tetragonal TaVS5 [I4mm, No. 107], under 4 GPa | GGA-PBEsol | cell volume per atom: 29 Å³/atom
CuAu-ordered In0.5Ga0.5P [P-4m2, No. 115] | SevenNet-l3i5 (machine-learned potential) | C44: 44.80 GPa | ν (Hill average): 0.248 | hardness (Vickers, empirical estimate): 5.714 GPa | longitudinal sound speed in the polycrystalline material: 5.098 km s⁻¹ | speed of sound (shear waves, polycrystal): 2.950 km s⁻¹ | ΘD (elastic): 340.2 K
rock-salt titanium(IV) carbide, under 7.5 GPa | SCAN | near-Fermi-level density of states (DOS, window half-width ≈ 0.2 eV): 0.128 states/eV per atom | ħω_p (directional average): 3.878 eV | ⟨ρλ⟩ (orientational average): 22.89 10⁻¹⁶ Ω m²
tetragonal CSi5 [I-4m2, No. 119] | GGA-PBEsol | cell volume per atom: 16 Å³/atom